octafluorocyclobutane adsorbed on α-cristobalite SiO2(101) with 4.9 single silanols per nm² (molecularly adsorbed at 0.61 per nm²) was studied in r²SCAN+rVV10, where its shortest nonbonded distance from F of the adsorbed species to Si of the substrate surface equals 3.27 angstrom.

Within r2SCAN, a Zn atom (bonded to 5 O; 3.16 Å from the defect) at interstitial H (charge -1; as H on metal; nearest metals Zn at 1.7 Å, Ga at 1.8 Å, Zn at 2.7 Å, Ga at 2.9 Å and Zn at 3.0 Å) in amorphous InGaZnO4 (remark: such values missed their lab check; a learned potential made the glass; usually not the lowest form at this charge) is found to have a ⁶⁷Zn C_Q of 27.0 MHz and a η (EFG) of 0.24.